Calculated properties

the reaction CH3C(N)NC(CH2)CHO* + O* → CH3C(N)NC(CH2)CO* + OH* on Cu(111)
functional: harmonic transition-state theory on rev-vdW-DF2
remark: this method missed its lab check on barriers
log10 of the forward rate constant in s⁻¹ at 200 °C, per site at unit coverages: 4.9
log10 of the forward rate constant in s⁻¹ at 300 °C, per site at unit coverages: 6.4
log10 of the forward rate constant in s⁻¹ at 400 °C, per site at unit coverages: 7.4
log10 of the reverse rate constant in s⁻¹ at 300 °C, per site at unit coverages: 4.9

scission of surface-bound Si3H8 into surface-bound SiH3SiH2 and SiH3 on the Ni/Si termination of NiSi(111)
functional: harmonic transition-state theory on optB88-vdW//rev-vdW-DF2
remark: the same calculation in rev-vdW-DF2 missed its lab check on barriers
log10 of the forward rate coefficient in s⁻¹ at 200 °C: 3.1
log10 of the forward rate coefficient in s⁻¹ at 300 °C: 4.5
log10 of the forward rate coefficient in s⁻¹ at 400 °C: 5.4
log10 of the reverse rate constant in s⁻¹ at 300 °C, per site at unit coverages: -7.8
log10 of the reaction probability per gas-surface collision at 300 °C: -6.5

*SiI3CH2CHCH2 → *SiI2CH2CHCH2 + *I on CoSi2(111) (Si-terminated)
functional: harmonic transition-state theory on RPBE//rev-vdW-DF2
remark: the reactant is unbound in this method, so this means little
log10 of the forward rate coefficient in s⁻¹ at 200 °C: 3.4
log10 of the forward rate coefficient in s⁻¹ at 300 °C: 5.0
log10 of the forward rate coefficient in s⁻¹ at 400 °C: 6.2

scission of surface-bound CH3N(CH3)CH2CN(CH3)CH3 into surface-bound CH3N(CH3)CCH2 and N(CH3)2 on the Al/Ni termination of NiAl(110)
functional: harmonic transition-state theory on rev-vdW-DF2
remark: this method missed its lab check on barriers
log10 of the forward rate coefficient in s⁻¹ at 200 °C: 8.1
log10 of the forward rate coefficient in s⁻¹ at 300 °C: 9.2
log10 of the forward rate coefficient in s⁻¹ at 400 °C: 10.0
log10 of the reverse rate constant in s⁻¹ at 300 °C, per site at unit coverages: 6.9

Al(acac)I* dissociation to AlI* and acac* on Al/Rh-terminated RhAl(110), acac: acetylacetonate
functional: harmonic transition-state theory on optB88-vdW//rev-vdW-DF2
remark: the same calculation in rev-vdW-DF2 missed its lab check on barriers; a pose with a barely broken bond is lower
log10 of the forward rate coefficient in s⁻¹ at 200 °C: -3.9
log10 of the forward rate coefficient in s⁻¹ at 300 °C: -0.9
log10 of the forward rate coefficient in s⁻¹ at 400 °C: 1.2

aluminum-assisted abstraction MoO2I2* + Al* → MoO2I* + AlI* on Mo(321) precovered with 5.4 Al per nm², 1.11 nm² cell
functional: harmonic transition-state theory on optB88-vdW//rev-vdW-DF2
remark: the same calculation in rev-vdW-DF2 missed its lab check on clean surfaces' barriers; it may split as it lands; may be too fast, as any rise to the separated fragments isn't counted
log10 of the forward rate constant in s⁻¹ at 200 °C, per site at unit coverages: 10.2
log10 of the forward rate constant in s⁻¹ at 300 °C, per site at unit coverages: 10.6
log10 of the forward rate constant in s⁻¹ at 400 °C, per site at unit coverages: 10.9

the reaction CHCCC* → CCC* + CH* on Al-terminated θ-CuAl2(001)
functional: harmonic transition-state theory on optB88-vdW//rev-vdW-DF2
remark: the same calculation in rev-vdW-DF2 missed its lab check on barriers; the surface itself rearranges
log10 of the forward rate coefficient in s⁻¹ at 200 °C: -3.2
log10 of the forward rate coefficient in s⁻¹ at 300 °C: -0.3
log10 of the forward rate coefficient in s⁻¹ at 400 °C: 1.7
log10 of the reverse rate constant in s⁻¹ at 300 °C, per site at unit coverages: -1.1

N2O(ads) → NO(ads) + N(ads) on the Rh(111) surface
functional: harmonic transition-state theory on optB88-vdW//rev-vdW-DF2
remark: the same calculation in rev-vdW-DF2 missed its lab check on barriers
log10 of the forward rate coefficient in s⁻¹ at 200 °C: 10.8
log10 of the forward rate coefficient in s⁻¹ at 300 °C: 11.1
log10 of the forward rate coefficient in s⁻¹ at 400 °C: 11.3
log10 of the reverse rate constant in s⁻¹ at 300 °C, per site at unit coverages: -4.9
log10 of the reaction probability per gas-surface collision at 300 °C: -0.5